Formula & Case & Functional & Remark & Kinetic isotope effect on the forward rate, hydrogen over deuterium (at 125 °C) & Kinetic isotope effect on the forward rate, hydrogen over deuterium (at 400 °C) & Kinetic isotope effect on the reverse rate, hydrogen over deuterium (at 125 °C) & Kinetic isotope effect on the reverse rate, hydrogen over deuterium (at 400 °C) \\
\hline
V_O near the a-SiO₂/a-InGaZnO₄ interface & 0.8 Å into the amorphous InGaZnO4 from interface 1, total charge 0, reaction: among the atoms of the O vacancy + H2, a step that breaks Ga-H, In-O, In-O, In-Si and O-H and forms Ga-H, In-O, In-O and Si-H & r²SCAN + harmonic transition-state theory & one path at one site in one model; a more direct path may be much lower; only H's modes are counted, with one too many at the saddle; no tunnelling; not checked against measurements & 2.0 & 1.4 & 1.1 & 1.0 \\